First-principles data

Compound & Space group & System & Theory & Result \\
\hline
ZnGeAsP & Cc, monoclinic & - & r2SCAN meta-GGA & density ρ 4.79 g/cm³; energy above the convex hull of competing phases 3 meV atom⁻¹; atomization energy per atom 3.16 eV per atom \\
KSn$_{2}$ & P-3m1, trigonal & - & r2SCAN meta-GGA & formation energy -0.22 eV per atom \\
baddeleyite-type NbON & - & temperature: 300 & HSE06 hybrid DFT & lattice thermal conductivity along the c axis at room temperature (BTE, HSE06) 20.23 W/mK \\
NbI$_{4}$ (111) & Cmc2$_{1}$, orthorhombic & - & r2SCAN+rVV10 & surface energy per unit area 0.24 J m⁻² \\
Rb2MgTe2 & Ibam & (130) surface & r2SCAN+rVV10 & surface energy per unit area 0.27 J m⁻² \\
BiGaS$_{3}$ & P2$_{1}$/m, monoclinic & - & AMSET without the carriers' screening of phonons (r2SCAN's bands fitted to HSE06's, with spin-orbit coupling) & electron mobility at 600 K (AMSET) 9 cm² V⁻¹ s⁻¹; AMSET-calculated power factor (PF) at 600 K, maximised over electron concentration 3.9 μW/(cm K²); thermoelectric power from AMSET for 10¹⁹ electrons/cm³ at 600 K -368 μV K⁻¹; maximum n-type thermoelectric figure of merit at 600 K for an assumed κ$_{L}$ 0.21; AMSET electron mobility along the second-best axis at 600 K 10 cm² V⁻¹ s⁻¹; polar optical phonon scattering rate of electrons in the pure crystal at 600 K 277.1 per ps \\
Zn$_{2}$TaN$_{3}$ & Cmc2$_{1}$, orthorhombic & - & HSE06 hybrid DFT & lattice thermal conductivity along the a axis at room temperature from the Boltzmann transport equation with HSE06 20.47 W/mK; HSE06-BTE κ$_{l}$ ∥ b at room temperature 21.12 W/mK; lattice thermal conductivity along the c axis at room temperature (BTE, HSE06) 24.10 W/mK; mean free path above which phonons carry half of the heat at room temperature (Boltzmann transport, HSE06) 115.6 nm; isotropic average of κ$_{l}$ at room temperature in the absence of isotopic disorder (HSE06 Boltzmann transport calculation) 22.80 W/mK; proportion of heat-carrying phonon scattering due to 4-phonon interactions at room temperature (Peierls-Boltzmann equation, HSE06 hybrid functional) 6.4 % \\
Ca$_{7}$Sb$_{3}$O$_{2}$ (001) & I4/mmm, tetragonal & - & r2SCAN+rVV10 & surface energy per unit area 0.61 J m⁻² \\
MgHfN$_{2}$ & R-3m, rhombohedral & - & r2SCAN meta-GGA & formation energy -1.67 eV per atom \\
cubic Na$_{3}$SbSe$_{4}$ (110) & - & - & r2SCAN+rVV10 & surface energy per unit area 0.33 J m⁻² \\
Sc$_{2}$Ti$_{2}$O$_{7}$ & C2/m, monoclinic & - & a fit to the RPA's screening (on r2SCAN's bands) & reciprocal screening length 1.37 Å⁻¹ \\
MAB phase Mn$_{2}$AlB$_{2}$ & - & - & r2SCAN, quasi-harmonic to first order & r²SCAN orientation-averaged coefficient of linear thermal expansion at room temperature 12.2 ppm/K; thermodynamic Gruneisen parameter γ$_{th}$ at room temperature from the r2SCAN meta-GGA 1.42; (∂P/∂T)_V at room temperature (r2SCAN) 4.56 MPa/K; α$_{a}$ (300 K, r2SCAN) 7.6 ppm/K; r2SCAN lattice thermal expansion coefficient (1/b)(db/dT) at room temperature 8.1 ppm/K; c-axis CTE at room temperature (r2SCAN) 21.0 ppm/K \\